{"compound": "Ba3In2WO9", "space_group": "P-3m1", "system": "neutral barium vacancy defect (site 2 of 2), 45 atoms per supercell", "method": "GGA-PBEsol", "net spin magnetisation per cell [Bohr magnetons]": 2, "highest spin magnetic moment among all atomic sites [Bohr magnetons]": 0.270}
{"compound": "Ti2PdSi2", "space_group": "C2/m", "system": "neutral titanium vacancy defect (site 1 of 2), 30 atoms per supercell, pure elements as reference", "method": "BEEF-vdW", "remark": "doubtful: it includes the strain energy of another functional's geometry", "formation energy [eV]": 2.58}
{"compound": "L12 PdCu3", "space_group": "Pm-3m", "system": "vanadium substituting for palladium, on 1 of 8 sublattice sites", "method": "LDA (VWN)", "mean density of states in a window of roughly ±0.4 eV centred on E_F [states/eV per atom]": 0.481, "spin polarization ratio near the Fermi energy [%]": 13.90, "net spin magnetisation per cell [Bohr magnetons]": 2.407, "highest spin magnetic moment among all atomic sites [Bohr magnetons]": 1.615}
{"compound": "Zr3Ta5C8", "space_group": "C2/m", "system": "neutral carbon vacancy defect (site 3 of 4), 48 atoms per supercell", "method": "GGA-PBEsol", "mean density of states in a window of roughly ±0.4 eV centred on E_F [states/eV per atom]": 0.252}
{"compound": "Al2B3P4As(11-20) slab", "space_group": "R3m", "system": "6.9 Å slab", "method": "r2SCAN+D4", "ionisation energy [eV]": 5.59}
{"compound": "In4HgTe3", "space_group": "P2/c", "system": "bismuth substituting for tellurium (site 2 of 3), on 1 of 12 sublattice sites", "method": "vdW-DF2", "remark": "doubtful: it includes the strain energy of another functional's geometry", "substitution energy [eV]": 0.93}
{"compound": "B2 PdCu", "space_group": "Pm-3m", "system": "Hf substituting for Cu, 25% Hf", "method": "vdW-DF3-opt1", "remark": "doubtful: the average over energy may be far from the value at the Fermi level itself, and can even change the other way", "mean density of states in a window of roughly ±0.4 eV centred on E_F [states/eV per atom]": 0.386}
{"compound": "Ba2SnTe3", "space_group": "P-1", "system": "phosphorus substituting for tellurium (5-fold site), on 1 of 18 sublattice sites", "method": "r²SCAN", "⟨d_NN⟩ at the dopant site [Å]": 2.473}